| crystal | case | method | remark | contact hyperfine parameter for O-17 [MHz] | smallest-magnitude ¹⁷O A-tensor principal component [MHz] | principal ¹⁷O hyperfine coupling constant of intermediate magnitude [MHz] | ¹⁷O hyperfine principal value (largest in magnitude) [MHz] |
|---|---|---|---|---|---|---|---|
| amorphous InGaZnO₄ with a low mass density of 5.24 g cm⁻³ | O atom (neighbours Ga at 1.85 Å (which has 4 O), In at 2.16 Å (6 O), In at 2.24 Å (6 O), Zn at 2.30 Å (4 O); 2.74 Å from the defect) at interstitial H (charge 0; as H on metal; nearest metals Zn at 1.8 Å, In at 2.7 Å, In at 3.0 Å, Zn at 3.4 Å and Zn at 3.5 Å) | HSE06 on r²SCAN geometries | a learned potential made the glass; this form is never the stable one in HSE06 | -18.0 | -7.3 | -7.6 | -39.2 |